Q: What does ωB97M-V/SMD//B3LYP-D4 give for the second intermediate in the aqueous cleavage of the Ga-O bond of Ga(OH)2(H2O)-OSi(OH)3 (a cluster model of a silicate of Ga) by HF2⁻ (3 further explicit waters, etchant at 1 mol/L, a path on which the metal first binds the new group; at this point: with the bond whole and a new group other than water on the metal)?
A: The Wiberg index of the scissile Ga–O bond to the leaving group is 0.54, the intrinsic atomic orbital partial charge on the central gallium atom is 1.36 e and the IAO atomic charge on the departing O atom is -1.02 e.